Computed values

At the r²SCAN + harmonic transition-state theory level, H(i) diffusion in Pd2Si in P-62m, #189 (tunneling neglected, fastest direction, which lies in the (001) plane, at 1 bar H2, assuming a dilute solution and no compound formation) (remark: not checked against measurements) shows a log10 P (permeability in atoms/m/s, T = 100 °C) of 7.3, a log10 P (permeability in atoms/m/s, T = 400 °C) of 12.5 and a log10 P (permeability in atoms/m/s, T = 800 °C) of 15.0.

According to r²SCAN + harmonic transition-state theory, H(i) diffusion in AlRh in Pm-3m, #221 (over-barrier hopping only, P_H2 = 1 bar, extrapolated from the dilute limit, compound precipitation ignored) (remark: not checked against measurements) has a log10 P (permeability in atoms/m/s, T = 100 °C) of -4.6, a log10 P (permeability in atoms/m/s, T = 400 °C) of 6.1 and a log10 P (permeability in atoms/m/s, T = 800 °C) of 11.1.

At the r²SCAN+rVV10 + harmonic transition-state theory on rescaled r²SCAN geometries and vibrations level, Cl(i) diffusion in Cu in Fm-3m, #225 (at 1 bar Cl2, assuming a dilute solution and no compound formation) (remark: not checked against measurements; the small cell strains the interstitial, raising its energy; the small cell strains the saddle, raising its energy) shows a log10 P (permeability in atoms/m/s, T = 100 °C) of -42.9, a log10 P (permeability in atoms/m/s, T = 400 °C) of -15.8 and a log10 P (permeability in atoms/m/s, T = 800 °C) of -3.3.

At the r²SCAN + harmonic transition-state theory level, B(i) diffusion in RhSi in Pnma, #62 (fastest direction: [100], at 1 bar B2H6 and 1 bar H2, dilute limit, compound formation neglected) (remark: not checked against measurements) shows a log10 P (permeability in atoms/m/s, T = 100 °C) of -2.4 and a log10 P (permeability in atoms/m/s, T = 400 °C) of 11.0.

At the PBEsol + harmonic transition-state theory on rescaled r²SCAN geometries and vibrations level, N(i) diffusion in V in Im-3m, #229 (at 1 bar N2, assuming a dilute solution and no compound formation) (remark: the same calculation in r2SCAN missed its lab check on diffusivities; run without spin, though r2SCAN would give the crystal moments; beyond the dilute limit, so only a formal value) shows a log10 P (permeability in atoms/m/s, T = 100 °C) of 41.2, a log10 P (permeability in atoms/m/s, T = 400 °C) of 30.9 and a log10 P (permeability in atoms/m/s, T = 800 °C) of 26.2.

At the RPBE + harmonic transition-state theory on rescaled r²SCAN geometries and vibrations level, H(i) diffusion in WN in Pm-3m, #221 (over-barrier hopping only, P_H2 = 1 bar, extrapolated from the dilute limit, compound precipitation ignored) (remark: not checked against measurements) shows a log10 P (permeability in atoms/m/s, T = 100 °C) of -6.1, a log10 P (permeability in atoms/m/s, T = 400 °C) of 5.3 and a log10 P (permeability in atoms/m/s, T = 800 °C) of 10.7.

At the r²SCAN + harmonic transition-state theory level, B migration by the interstitial mechanism in Ir in Fm-3m (under 1 bar each of B2H6 and H2, as if the solution stayed dilute and no compound formed) (remark: this method missed its lab check on diffusivities) shows a log10 P (permeability in atoms/m/s, T = 100 °C) of -15.9.

According to r²SCAN + harmonic transition-state theory, F(i) diffusion in Pt in Fm-3m, #225 (in 1 bar HF + 1 bar H2, dilute limit assumed, compound phases excluded) (remark: not checked against measurements; run without spin, though r2SCAN would give the crystal moments) has a log10 P (permeability in atoms/m/s, T = 100 °C) of -59.6, a log10 P (permeability in atoms/m/s, T = 400 °C) of -24.9 and a log10 P (permeability in atoms/m/s, T = 800 °C) of -8.7.